Simulation summary

[DFT-r2SCAN] NbGaBa2O6 [Fm-3m, no. 225], -1.5% (111) biaxial strain: a-axis lattice constant = 8.007 Å, mass per unit volume = 6.902 g/cc, mean nearest-neighbor separation = 2.158 Å, shortest center-to-vertex distance in the Nb coordination polyhedron = 1.993 Å, maximum distance from Nb to its first-shell neighbors = 1.993 Å, lattice strain Δd/d_0 of the (111) planes = 0.865 %